Computed values

crystal  space group  measured  functional  result
orthorhombic CaCl2  Pnnm  band gap 10.5 eV (single crystal, XPS and quantum yield)  GW (G0W0@r2SCAN)  calculated minimum direct energy gap 9.25 eV; quasiparticle renormalization factor Z at the VBM 0.81; CBM quasiparticle weight Z 0.85
triclinic As1 Ba1 F5  P-1, no. 2  -  DFT (r2SCAN)  bulk-to-shear modulus ratio 2.06; longitudinal elastic wave velocity (v<sub>l</sub>) 3.46 km s⁻¹; transverse sound velocity 1.88 km s⁻¹; Debye-averaged speed of sound 2.10 km s⁻¹; Debye temperature 248 K; amorphous limit of the lattice thermal conductivity 0.64 W/(m K)